DFT results

Formula, Symmetry, System, Functional, Remark, Result
rock-salt TiN, Fm-3m, -, PBE+SOC, -, DOS near EF (about ±0.2 eV) 0.421 states/eV per atom; mean Fermi velocity ⟨vF⟩ 7.053 10⁵ m/s
Sn4SiGe3, "Cm, #8", -, r2SCAN meta-GGA, -, DOS near EF (about ±0.2 eV) 0.065 states/eV per atom
Ti3NbC4, R-3m, -, DFT (PBE), -, DOS near EF (about ±0.2 eV) 0.257 states/eV per atom
Si5CGe4, "R3m, #160", -, r2SCAN meta-GGA, -, DOS near EF (about ±0.2 eV) 0.053 states/eV per atom
AuAgGa2, Fm-3m, at 6 GPa, revPBE, -, DOS near EF (about ±0.2 eV) 0.376 states/eV per atom; mean Fermi velocity ⟨vF⟩ 11.16 10⁵ m/s
Ta2AsP, Imm2, -2.25% biaxial strain in the (001) plane, TPSS, -, DOS near EF (about ±0.2 eV) 0.135 states/eV per atom
CoCu2Al3, "Fmm2, #42", -, DFT (PBE), -, DOS near EF (about ±0.2 eV) 0.496 states/eV per atom
B2 ScAg, -, -, LAK, -, DOS near EF (about ±0.2 eV) 0.731 states/eV per atom; mean Fermi velocity ⟨vF⟩ 5.363 10⁵ m/s
B2 PdCu, Pm-3m, -, DFT-LDA, doubtful, DOS near EF (about ±0.2 eV) 0.703 states/eV per atom
Hg3CdS2Te2, "P4/mmm, #123", under 1.5 GPa, rSCAN, -, DOS near EF (about ±0.2 eV) 0.438 states/eV per atom
Fe4RhCo3, "P4/mmm, #123", -3.6% (001) biaxial strain, DFT (PBEsol), -, DOS near EF (about ±0.2 eV) 0.884 states/eV per atom; spin polarization near EF -57.80 %; max. atomic spin moment ms 2.764 μ_B; energy relative to the unstrained structure 17.79 meV atom⁻¹; ⟨σ∥⟩ (tension positive) -5.516 GPa
SnCuO2, -, "2D sheet, uniaxial strain of -1.2% in the sheet plane, transverse to the shortest primitive vector", PBE+D3(BJ), doubtful, DOS near EF (about ±0.2 eV) 0.238 states/eV per atom; energy relative to the unstrained structure 0.986 meV atom⁻¹
Sn4SiGe5, "Imm2, #44", +3% (001) biaxial strain, r2SCAN+D3(BJ)-ATM, -, DOS near EF (about ±0.2 eV) 0.059 states/eV per atom
SbAlP2, "P-4m2, #115", -, DFT (PBE), -, DOS near EF (about ±0.2 eV) 0.341 states/eV per atom; mean Fermi velocity ⟨vF⟩ 5.001 10⁵ m/s
ZrC, "R-3m, #166", -, DFT-LDA, -, DOS near EF (about ±0.2 eV) 0.614 states/eV per atom
InVCSn, P3m1, -, revTPSS, -, DOS near EF (about ±0.2 eV) 0.683 states/eV per atom; mean Fermi velocity ⟨vF⟩ 2.980 10⁵ m/s; spin polarization near EF 38.10 %; max. atomic spin moment ms 0.748 μ_B
rock-salt InP, Fm-3m, -, PBEsol+D3, -, DOS near EF (about ±0.2 eV) 0.505 states/eV per atom; mean Fermi velocity ⟨vF⟩ 7.643 10⁵ m/s
Se, "C2/m, #12", under 3 GPa, r2SCAN meta-GGA, "doubtful: the k-mesh, or the interpolation on it, may be too coarse", DOS near EF (about ±0.2 eV) 0.089 states/eV per atom
SnZrWSe6, "P3m1, #156", -, WC, -, DOS near EF (about ±0.2 eV) 0.239 states/eV per atom
Bi2SbGaTe6, "Cm, #8", -1.5% (100) biaxial strain, r2SCAN+rVV10, doubtful, DOS near EF (about ±0.2 eV) 0.132 states/eV per atom
Ni2SiGe, "Pmc2_1, #26", -, r2SCAN meta-GGA, -, DOS near EF (about ±0.2 eV) 0.262 states/eV per atom
RuPdNi2Ge4, "Pm, #6", -1.5% (001) biaxial strain, DFT-LDA, -, DOS near EF (about ±0.2 eV) 0.301 states/eV per atom
TaWS2Se2, P3m1, +0.75% biaxial strain in the (0001) plane, r2SCAN+rVV10, "doubtful: the average over energy may be far from the value at the Fermi level itself, and can even change the other way", DOS near EF (about ±0.2 eV) 0.421 states/eV per atom
Li4CaCdGe2, R-3m, "+2% biaxial strain in the (0001) plane, other dimensions held", DFT (PBEsol), -, DOS near EF (about ±0.2 eV) 0.258 states/eV per atom